DFT results

Crystal  Symmetry  Case  Method  Remark  Result
orthorhombic Ba3PtN  Cmcm, #63  -  r2SCAN  -  E_f -0.5 eV/atom
orthorhombic LiYGe  Pnma, #62  -  r2SCAN  -  theoretical density 4.66 g cm⁻³; energy above the convex hull of competing phases 9 meV atom⁻¹; E_coh 4.00 eV/atom; total density of states (TDOS) at EF 0.12 per eV per atom
orthorhombic La2AlP3  Pnma, #62  -  HSE06  -  average volume per atom 23 Å3/atom
tetragonal HfSn3  P42/mnm, #136  -  PBEsol  -  total magnetic moment per atom 0.0 Bohr magnetons per atom
trigonal Ti5S6  P-3m1, #164  -  r2SCAN+rVV10  -  E_f -1.6 eV/atom
cubic K6Au2HgO2  Fd-3m, #227  -  r2SCAN+rVV10  -  average volume per atom 27 Å3/atom
triclinic Sr24MnNbW6N32  P1, #1  (001) surface, NM calculation  r2SCAN  may be polar  E_surf 1.0 J/m^2
cubic Fe3Ge  Fm-3m, #225  (111) surface  r2SCAN  -  E_surf 1.9 J/m^2
La4C3  I-43d  -  r2SCAN+rVV10  -  theoretical density 6.55 g cm⁻³; energy above the convex hull of competing phases 145 meV atom⁻¹; E_coh 5.83 eV/atom
HgW18S35  P3m1  -  vdW-DF3-opt2  the magnetic order is undecided  highest magnetic moment on any atom 0.25 μ_B; saturation magnetic polarisation Js 0.02 T
Cs2SrCaBr6  P21/c  -  HSE06  -  computed direct band gap 5.76 eV
tetragonal LuCoSi  P4/nmm, #129  (001) surface  r2SCAN  -  r2SCAN molecular adsorption energy of N2 -0.80 eV
monoclinic HfZrO4 (hafnium zirconate)  P21, #4  -  HSE06  -  computed direct band gap 5.84 eV; computed band gap with SOC 5.68 eV
LaAg8Al7O16  R-3m  -  r2SCAN  -  total magnetic moment per atom 0.0 Bohr magnetons per atom
monoclinic Ca2As2O7 (dicalcium diarsenate)  C2/c, #15  -  r2SCAN  -  computed direct band gap 4.43 eV
tetragonal FeNi5Si  P4/mmm, #123  -  r2SCAN  the magnetic order is undecided  total magnetic moment per atom 0.7 Bohr magnetons per atom
rhombohedral BaHgO2  R-3m, #166  -  HSE06  -  computed direct band gap 4.01 eV; computed band gap with SOC 3.94 eV
La2HgTiO6  P21/c  -  r2SCAN  -  modulus of rigidity 36 GPa; elastic modulus 100 GPa
tetragonal Mg3Co2F12  P-421m, #113  -  r2SCAN  -  E_f -3.0 eV/atom
trigonal Si33C31  P3m1, #156  (0001) surface  r2SCAN  -  E_surf 0.4 J/m^2
trigonal Hf3TaVSi3N  P-31m, #162  (2-1-11) surface  r2SCAN  -  E_surf 2.5 J/m^2
TlGa9(OH)10F20  P-1  (-211) surface  r2SCAN  -  ionization potential (IP) 9.0 eV
rhombohedral MgZr12C8O8  R-3m, #166  -  r2SCAN  -  incompressibility 124 GPa
tetragonal Na2Zr10Bi2N5  I-4m2, #119  -  r2SCAN  -  E_f -1.2 eV/atom